Crystal & Symmetry & Functional & Density of states at the Fermi energy [per eV per atom] \\
\hline
fluorite AmO$_{2}$ & - & r2SCAN & 0.70 \\
Y8CuSe4S3 & R-3m & r2SCAN & 0.57 \\